{"formula": "clean (100) surface of TiN", "case": "reaction RuO4 → RuO3* + O* at a full inhibitor layer of butanethiol (bound by BuSH → C4H9S* + ½ H2; 5.6 per nm²), less one molecule per cell,, simulation cell cross-section 1.78 nm²", "xc": "r2SCAN+rVV10", "remark": "its electronic state is in doubt; the inhibitors move aside, over an unknown barrier; the reference layer relaxed to a lower form", "transition-state Bader charge of the reacting Ti atom [e]": 2.05, "transition-state Bader charge of the reacting Ru atom [e]": 1.59, "transition-state Bader charge of the reacting O atom [e]": -0.97}